SG4 run on NaAg3Cl2I2 (space group C2) finished: average electronic part of the relative permittivity = 4.074, directionally averaged long-wavelength refractive index = 2.018
r²SCAN run on Ca₂Sn₃O₈ (space group C2/m) finished: average electronic part of the relative permittivity = 3.442, directionally averaged long-wavelength refractive index = 1.855
r2SCAN+D4 run on CaBi₂S₂O₂ (space group Cm) finished: average electronic part of the relative permittivity = 5.850, directionally averaged long-wavelength refractive index = 2.419
r²SCAN run on CsRbTe₂ (space group Pmc2₁) finished: average electronic part of the relative permittivity = 4.934, directionally averaged long-wavelength refractive index = 2.221
PBEsol run on ScNaTe2 (space group R3m) (remark: doubtful) finished: average electronic part of the relative permittivity = 8.706, directionally averaged long-wavelength refractive index = 2.950
PBEsol run on NaScBi2O6 (space group R3), -3% biaxial strain in the (0001) plane (remark: doubtful) finished: average electronic part of the relative permittivity = 6.430, directionally averaged long-wavelength refractive index = 2.536
AK13 run on ScCu3In2O6 (space group P-3m1) finished: average electronic part of the relative permittivity = 4.842, directionally averaged long-wavelength refractive index = 2.201
PBEsol+U run on SrNiTeO₆ (space group P312), ε_biax = +1.2% in the (0001) plane finished: average electronic part of the relative permittivity = 5.421, directionally averaged long-wavelength refractive index = 2.328